Q: What does r²SCAN on r²SCAN+rVV10 geometries give for a C atom (in a molecule with no bond to the surface; bonded to 2 H and 2 C; one of 2 alike) of intact adsorbed tricarbonyl(1,3-cyclohexadiene)ruthenium on amorphous SiO2 with 4.1 OH per nm² (coverage 0.69 per nm²) (remark: one small patch, and a learned potential made the glass; the surface is metastable, as it has a lower form)?
A: The ground-state Bader charge of C is 0.01 e, the q_Bader(C) with the core hole (hole charge included) is -1.08 e, the adsorbate's uptake of Bader electrons in response to core ionisation (overstates the charge transfer) is 0.05 and the range of initial-state C 1s core-level shifts among like atoms (max − min) is 0.06 eV.

Task: estimate the r²SCAN+rVV10//rev-vdW-DF2 result for the reaction Rh(CH2CHCH2)2* → Rh(CH2CHCH2)(CH2CHCH)* + H* on Al/Rh-terminated RhAl(110) (remark: the same calculation in rev-vdW-DF2 missed its lab check).
Answer: E_TS − E_IS, with the adsorbed reactant as initial state 0.44 eV

Task: estimate the PBE0-D3(BJ) result for gaseous [Mg(OH)2]2.
Answer: minimum Mg-O distance from the central atom to a ligand 1.793 Å, largest Mg-O separation between central Mg and a ligand O 1.934 Å, IAO partial charge of the central Mg atom 1.70 e, q_Bader(Mg), central atom 1.76 e and internuclear distance between the central atoms 2.893 Å

Task: estimate the PBEsol ΔSCF on r²SCAN geometries result for a zirconium substitutional on gallium (Zr_Ga) in β-gallium(III) oxide in C2/m (charge +1, on the Ga site with 6 O at 1.94 to 2.07 Å, atom: Ga with 4 O at 1.82 to 1.86 Å, 3.3 Å from the defect) (remark: such values missed their lab check, which had only other elements).
Answer: Ga 2p XPS chemical shift vs. the equivalent site in the defect-free crystal 0.47 eV and Ga 2p XPS chemical shift vs. the mean of all gallium sites in the defect-free crystal 0.54 eV

Q: What does HSE06 band edges on the r²SCAN+rVV10 line-up give for a short-circuited metal-insulator-metal stack (metal: Pt(111), insulator: wurtzite Al0.67Sc0.33N(0001)) (8 cation planes thick, ordered alloy with zigzag chains of the rarer cation, fcc Pt strained to fit the film, abrupt single-domain model, with 1/3 N removed and 1/3 O added for each outermost cation at its top interface, polarized away from the top interface) (remark: this method missed its lab check)?
A: The electron SBH at the interface on the tail side of the polarization vector is 2.35 eV, the electron injection barrier at the electrode to which the polarization points is 2.55 eV, the Φ_p (P pointing away from the interface) is 1.91 eV and the p-type SBH (polarization into the interface) is 1.72 eV.

Q: What does HSE06 + transition-state theory with r²SCAN prefactors give for an O vacancy in amorphous InGaZnO4 of low density (4.75 g/cm³) (168-atom sample no. 2) (remark: a learned potential made the glass; not checked against measurements; the highest saddle's energy is only estimated)?
A: The activation energy of diffusion for the defect in the +2 charge state, 100–400 °C is 1.76 eV and the log D_0 (base 10, D_0 in cm²/s) from the Arrhenius relation D = D_0 exp(-E_a/kT), q = +2, 100 to 400 °C is -0.8.

Q: What does r²SCAN + one-dimensional multiphonon theory with HSE06 coupling give for Cr on In's site in bixbyite In2O3 in Ia-3 (on the In site with 6 O neighbours at a mean 2.19 Å, net spin 1 μB at charge +2 and 2 μB at charge +1) (remark: from an extrapolated curve; other routes probably dominate; depends on where the coupling is taken; such values missed their lab check badly, and real capture can be far faster)?
A: The electron-capture cross section of the +2 charge state at room temperature, direct multiphonon process is 7.8e-17 cm².

Q: What does r²SCAN ΔSCF on r²SCAN+rVV10 geometries give for an O atom (in C9H21O6Ti; bonded to 2 O) of the adsorbed product of the step O-Ti(OiPr)3* + O3 → O-Ti(OiPr)2(OCMe2-OOOH)* (earlier: Ti(OiPr)4 binds at O-H and loses OiPr as iPrOH) on TiO2(001) (anatase, hydroxylated, terminal OH at 4.7 nm⁻²) (coverage 0.78 per nm²) (remark: not checked against measurements; the real surface's full reconstruction is left out; the product may have lower forms)?
A: The initial-state part of the O 1s shift (relative to O bonded to 2 O in gaseous O3) is -4.73 eV.

Task: estimate the r²SCAN+rVV10 result for interstitial O at the coincidence interface of tetragonal MoSi2(110) with two sheets of graphene (one solute atom per 0.71 nm², matched at 4:13 surface cells, rotated by 13.9°, graphene strained by 2.1% and 1.8%) (remark: not checked against measurements; an idealized interface, with no sites tried inside the graphene).
Answer: free-surface segregation energy from an interstitial site in bulk MoSi2 (negative if bound) (solute on the graphene fracture surface) -0.28 eV

Task: estimate the optB88-vdW//rev-vdW-DF2 result for the reaction NH2* → NH* + H* on Ru(0001) precovered with 5.9 NH per nm² (1.02 nm² cell) (remark: the same calculation in rev-vdW-DF2 missed its lab check on clean surfaces' barriers; counts from the reactant's rearranged layer).
Answer: reverse activation barrier from the separately adsorbed products 1.29 eV and transition-state destabilization relative to the clean surface, both energies referenced to the gas (positive = less stable) 0.44 eV

Task: estimate the r²SCAN ΔSCF on r²SCAN+rVV10 geometries result for a Br atom (no bond to the surface; accepting 3 H bonds from O) of reacted HBr (split into Br (with no bond to the surface) and H (on O)) on a-Al2O3 with OH coverage of 7.2 nm⁻² (coverage 0.90 per nm²) (remark: its lab check passed, but had no case like this; one small patch, and a learned potential made the glass; the surface is metastable, as it has a lower form; other products may be lower).
Answer: Br 3d5/2 XPS binding energy referred to the vacuum level of the surface before adsorption and calibrated to a single measured peak 73.51 eV

Q: What does HISS give for interstitial H near the interface of amorphous Al2O3 on β-Ga2O3(-201) (1.2 Å into the amorphous Al2O3 from interface 2, bonded to 1 O at charge +1, bonded to 1 Ga at charge -1) (remark: one site in one model; one charge is only metastable; the same calculation in HSE06 missed its lab check)?
A: The ε(+1/0) above the β-Ga2O3 valence band maximum is 6.62 eV.